Task: estimate the HSE06 result for a neutral Mg vacancy in tetragonal MgCdZn₂Te₄ (I-4, #82) (40-atom host supercell, chemical potentials taken from the elemental phases) (remark: doubtful: it includes the strain energy of another functional's geometry).
Answer: formation energy E_f 4.20 eV

Q: What does HSE06 give for a neutral Ga vacancy in cubic Ti₃Ga₂N (P4₁32, #213) (24-atom host supercell, chemical potentials taken from the elemental phases) (remark: doubtful: it includes the strain energy of another functional's geometry)?
A: The formation energy E_f is 2.66 eV.

Q: What does r2SCAN+rVV10 give for a neutral Sb vacancy (next to 1 Co and 3 Fe) in rhombohedral Ti₂FeCoSb₂ (R3m, #160) (24-atom host supercell, chemical potentials taken from the elemental phases) (remark: doubtful)?
A: The formation energy E_f is 5.02 eV.

Task: estimate the PBEsol result for a neutral Ga vacancy in hexagonal Ti₃GaN₂ (P6₃/mmc, #194) (48-atom host supercell, chemical potentials taken from the elemental phases).
Answer: formation energy E_f 3.05 eV

Task: estimate the HSE06 result for a neutral O interstitial in Ga2Al3N5 (C2/m) (40-atom cell, from the pure elements) (remark: doubtful: it includes the strain energy of another functional's geometry).
Answer: formation energy E_f 1.71 eV

Q: What does r2SCAN+D3(BJ) give for a neutral O vacancy (site 5 of 6) in a sheet of HBiSe₂O₆ (30-atom host supercell, chemical potentials taken from the elemental phases)?
A: The formation energy E_f is 2.32 eV.

Q: What does AM05 give for a neutral Sn vacancy in trigonal Sc₃Ir₂NiSn₃ (P31m, #157) (27-atom host supercell, chemical potentials taken from the elemental phases) (remark: doubtful: it includes the strain energy of another functional's geometry)?
A: The formation energy E_f is 3.11 eV.

Q: What does LDA give for a neutral Al vacancy (next to 6 Al, 3 Ga and 3 Zn) in triclinic Zn₂Ga₂Al₃ (P-1, #2) (28-atom host supercell, chemical potentials taken from the elemental phases) (remark: doubtful: it includes the strain energy of another functional's geometry)?
A: The formation energy E_f is 0.43 eV.

Task: estimate the PBEsol result for a neutral Ba vacancy in cubic barium disilicide (48-atom cell, Ba-rich growth conditions).
Answer: formation energy E_f 2.95 eV

Task: estimate the SOGGA result for a neutral Zn antisite on the Ti site (site 2 of 4) in tetragonal Ti₉ZnIn₂ (P4/mmm, #123) (24-atom host supercell, chemical potentials taken from the elemental phases) (remark: doubtful: it includes the strain energy of another functional's geometry).
Answer: formation energy E_f 0.21 eV

Task: estimate the PBEsol result for a neutral N vacancy in cubic AlB₃N₄ (P-43m, #215) (64-atom host supercell, chemical potentials taken from the elemental phases).
Answer: formation energy E_f 4.70 eV

Task: estimate the PBEsol result for a neutral Se interstitial in Ge6SSeTe4 (Pm) (24-atom cell, from the pure elements).
Answer: formation energy E_f 1.21 eV